DFT results

tungsten ditelluride, W_Te^0 center in a sheet, supercell of 36 atoms
functional: PBE
work function: 3.90 eV